DFT results

## rhombohedral Ti₃NbC₂ [R-3m, #166]
MACE-MPA-0 (machine-learned potential) results
volume: 13.5 Å³/atom

## orthorhombic NiCuAl [Cmcm, #63], biaxial ε_∥ = +2.4%, (010) plane
vdW-DF3-opt1 results
theoretical band gap: 0.00 eV

## rhombohedral CaLaSe₂ [R-3m, #166]
DFT (PBEsol) results
resistivity at 300 K: 31.4 μΩ cm

## Al3B2As5 [Imm2]
PBE0 results
lowest optical phonon at the zone centre (negative if imaginary): 82.07 cm⁻¹

## Ti2HfBi [P4/mmm], on the lattice of Ti2TaBi
r2SCAN meta-GGA results
remark: without LO-TO splitting
highest zone-center phonon: 236 cm-1

## Mg2CuInS4 [I-42m]
r2SCAN+D3(BJ)-ATM results
static dielectric constant: 7.8

## cubic LiScRhSb [F-43m, #216]
HSE06 hybrid DFT results
theoretical smallest direct gap: 1.483 eV

## orthorhombic In₂O₃ [Pbcn, #60], [010] axis strained uniaxially by -1.5%
evGW0@PBEsol results
theoretical smallest direct gap: 2.003 eV
measured: unstrained In2O3 (Ia-3): band gap = 2.6 eV

## tetragonal HfNbSi₂As₂ [P4mm, #99]
DFT (PBEsol) results
theoretical band gap: 0.00 eV

## orthorhombic Ta₄CuNiAl₄ [Amm2, #38]
DFT (PBEsol) results
bulk modulus: 172 GPa

## trigonal Hg₂PdCu₃ [P-3m1, #164]
PET-OMat-S (machine-learned potential) results
formation energy: 0.06 eV/atom

## orthorhombic HfMoGe [Pnma, #62], biaxial ε_∥ = +4.5%, (100) plane
WC results
density of states within about 0.4 eV of the Fermi level: 0.528 states/eV per atom

## tetragonal SnGeO₄ [I-4m2, #119], biaxial ε_∥ = +1%, (001) plane
DFT (PBEsol) results
volume: 12.3 Å³/atom

## cubic MnAu₂Ga [Fm-3m, #225], [110] axis strained uniaxially by +2.4%
BLYP results
magnetic moment: 0.99 μB/atom

## trigonal HfPtS₂Se₂ [P3m1, #156]
GW (G0W0@r2SCAN) results
theoretical band gap: 1.23 eV

## tetragonal NaAgGa₂Te₄ [I-4, #82], biaxial ε_∥ = -2.25%, (001) plane
HSEsol results
theoretical band gap: 1.71 eV

## rhombohedral SnS₂ [R-3m, #166]
r2SCAN+D3(BJ) results
volume: 23.0 Å³/atom

## rhombohedral Ca₃Nb₂O₈ [R-3m, #166]
DFT (PBEsol) results
static dielectric constant: 43.3
measured: Ca3Nb2O8 (phase not stated): static permittivity = 41 (ceramic, at 8.6 GHz)

## hexagonal CsScO₂ [P6₃/mmc, #194]
DFT (PBEsol) results
density: 5.560 g/cm³
mean distance to the nearest neighbour: 2.373 Å
lattice constant a: 3.306 Å
lattice constant c: 13.25 Å
mean distance from the Sc site to its 6 nearest neighbours: 2.176 Å

## monoclinic Tl₂HfBr₆ [C2/m, #12]
HSE06 hybrid DFT results
theoretical smallest direct gap: 4.104 eV

## HfH2SeS [C2/m]
TASK results
electron effective mass: 0.58 m_e

## trigonal YScGaN₃ [P3m1, #156]
DFT (PBEsol) results
static dielectric constant: 50.9

## tetragonal Hf₅GaN₄ [I4/m, #87], at a pressure of 6 GPa
r2SCAN meta-GGA results
lowest optical phonon at the zone centre (negative if imaginary): 88.64 cm⁻¹

## trigonal Pb₅SnS₄Se₂ [P-3m1, #164]
HSE06 hybrid DFT results
theoretical band gap: 0.59 eV